First-principles data

We ran SevenNet-l3i5 (machine-learned potential) on Mo1 Pd1 Pt1 (space group Cmme, No. 67) ((2,2) superlattice) and found that its bulk modulus is 193 GPa.

We ran DFT (PBEsol) on C1 Mg1 Zn1 (space group P3m1, No. 156) ((3,3) superlattice) and found that its bulk modulus is 116 GPa.

When Li1 Lu1 Pd1 Si1 (space group F-43m, No. 216) is calculated with SevenNet-0 (machine-learned potential), the bulk modulus is 89 GPa.

When Au1 In1 Pd3 (space group C2/c, No. 15) is calculated with MACE-MPA-0 (machine-learned potential), the bulk modulus is 132 GPa.

When Fe2 Ni1 Pt3 (space group P4/mmm, No. 123) is calculated with PET-OMat-S (machine-learned potential), the bulk modulus is 172 GPa.

We ran SevenNet-0 (machine-learned potential) on C1 Ga1 Ti1 Zr1 (space group Pm, No. 6) ((1,1) superlattice) and found that its bulk modulus is 124 GPa.

When Ir2 Li1 Si1 (space group Fm-3m, No. 225) is calculated with SevenNet-0 (machine-learned potential), the bulk modulus is 227 GPa.

When Co1 Cu2 La2 Ni1 Si4 (space group P4mm, No. 99) ((1,1) superlattice) is calculated with PET-OMat-S (machine-learned potential), the bulk modulus is 112 GPa.

When Co1 Fe1 Ge1 Ru1 (space group R-3m, No. 166) ((2,2) superlattice) is calculated with PET-OMat-S (machine-learned potential), the bulk modulus is 196 GPa.

We ran PET-MAD-S 1.6 (machine-learned potential) on Ag1 Mo1 Nb1 Ru4 Ti1 (space group P4mm, No. 99) ((2,2) superlattice) and found that its bulk modulus is 198 GPa.

We ran MACE-MPA-0 (machine-learned potential) on Ca2 Ge1 O6 Si1 (space group R-3m, No. 166) ((2,2) superlattice) and found that its bulk modulus is 179 GPa.

We ran SevenNet-l3i5 (machine-learned potential) on As1 Co2 P1 Ti1 (space group P3m1, No. 156) ((1,1) superlattice) and found that its bulk modulus is 157 GPa.

We ran PET-OMat-S (machine-learned potential) on S2 Se1 Te1 Zn4 (space group P-4m2, No. 115) and found that its bulk modulus is 57 GPa.

When α-gallium(III) nitride is calculated with hybrid DFT (HSE06), the bulk modulus is 195 GPa. Experimentally, it has a bulk modulus of 210 GPa (wurtzite, 300 K, adiabatic, from the measured elastic constants).

We ran DFT (PBEsol) on Be1 Ca2 H2 Mg1 Sb2 (space group P3m1, No. 156) ((1,1) superlattice) and found that its bulk modulus is 45 GPa.

We ran PET-OMat-S (machine-learned potential) on Co1 Ir1 Mo2 (space group I4/mmm, No. 139) and found that its bulk modulus is 267 GPa.

We ran MACE-MPA-0 (machine-learned potential) on ordered HfTe0.5Se0.5 (space group Pmc21, No. 26) (remark: doubtful: it relaxed to a cell whose proportions differ from the given one's by over 8%) and found that its bulk modulus is 92 GPa.

We ran PET-OMAD-S (machine-learned potential) on VZnAl2 (space group I-4m2) and found that its bulk modulus is 123 GPa.

We ran PET-OMat-S (machine-learned potential) on Al1 Co1 Fe2 Sc2 (space group C2/m, No. 12) and found that its bulk modulus is 106 GPa.

When Fe1 La1 W1 (space group Imma, No. 74) is calculated with SevenNet-0 (machine-learned potential), the bulk modulus is 103 GPa.

When Fe1 Ni5 (space group Cmmm, No. 65) is calculated with PET-OMat-S (machine-learned potential), the bulk modulus is 185 GPa.

We ran PET-MAD-S 1.6 (machine-learned potential) on Ag1 Br2 Cu2 I2 (space group P-42m, No. 111) ((2,2) superlattice) and found that its bulk modulus is 21 GPa.

We ran PET-OMat-S (machine-learned potential) on Au1 La2 Ni2 (space group Cmmm, No. 65) and found that its bulk modulus is 71 GPa.

We ran DFT (PBEsol) on ordered Si0.5Sn0.25Ge0.25 (space group P-4m2, No. 115) ((2,2) superlattice) and found that its bulk modulus is 70 GPa.